{"compound": "Fe₂HfB₄", "space_group": "Immm, #71", "system": "elements: metals", "method": "r2SCAN", "E_form of the lowest-energy stoichiometric antisite pair [eV]": 2.28}
{"compound": "Cu₂BaSe₂", "space_group": "I4/mmm, #139", "system": "elements: metals", "method": "r2SCAN", "remark": "another defect is cheaper", "E_form of the lowest-energy stoichiometric antisite pair [eV]": 2.57}